Calculated properties

* Ti6Al2O in Fm-3m, Mo replacing Ti (MoTi), 1 in every 24 substituted: r²SCAN+SOC (remark: doubtful: it includes the strain energy of another functional's geometry) substitution energy 0.65 eV
* In3PSb2 in P3m1, Se replacing P (SeP) (site 2 of 2), 1 in every 6 substituted: PBEsol substitution energy -0.36 eV
* Mo6GaSi in Pm-3, Nb replacing Mo (NbMo), 1 in every 24 substituted: PBEsol substitution energy -0.27 eV
* Mo2GaC MAX phase, Co replacing Ga (CoGa), 1 in every 8 substituted: r²SCAN substitution energy 1.34 eV
* beta-tellurium(VI) oxide, W replacing Te (WTe), 1 in every 8 substituted: LDA substitution energy -4.78 eV
* Mg5Zn3O8 in P2/m, Ga substituting for Mg (site 3 of 3), 1 in 10: r²SCAN substitution energy 4.52 eV
* In3Ga2AlSb6 in Pm, Si replacing Sb (SiSb) (next to 1 Ga and 3 In), 1 in every 12 substituted: PBEsol substitution energy 0.84 eV
* Ge3Si2C in P3m1, Al replacing Si (AlSi) (site 1 of 2), 1 in every 18 substituted: PBEsol (remark: doubtful) substitution energy 0.52 eV
* Zr5Te4 in I4/m, Bi substituting for Zr (12-fold site), 1 in 15: r²SCAN substitution energy 1.21 eV
* ordered Cd0.5Zn0.5Se0.5Te0.5 in I212121, Sb replacing Zn (SbZn), 1 in every 8 substituted: HSE06 substitution energy 3.25 eV
* Al7P5As2 in Cm, Cd substituting for Al (site 6 of 7), 1 in 21: r²SCAN substitution energy 2.13 eV
* Ca4Bi2O in I4/mmm, Se replacing Bi (SeBi), 1 in every 10 substituted: r²SCAN+SOC (remark: doubtful) substitution energy -0.79 eV
* Zr2Zn3Ga3 in Pmmm, Ge replacing Ga (GeGa) (next to 2 Ga, 6 Zn and 4 Zr), 1 in every 12 substituted: r²SCAN substitution energy 0.27 eV
* Sc4RhPd2In in R-3m, Zn replacing Pd (ZnPd), 1 in every 8 substituted: HSE06 (remark: doubtful: it includes the strain energy of another functional's geometry) substitution energy 1.27 eV
* AgZn2AlO4 in I-42m, Cl replacing O (ClO), 1 in every 20 substituted: PBEsol+D3(BJ) (remark: doubtful: it includes the strain energy of another functional's geometry) substitution energy 2.06 eV
* Bi2Te3-type In2Te3 in R-3m, Cd substituting for In, 1 in 14: PET-OMAD-S (machine-learned potential) (remark: doubtful: it includes the strain energy of another functional's geometry) substitution energy 0.32 eV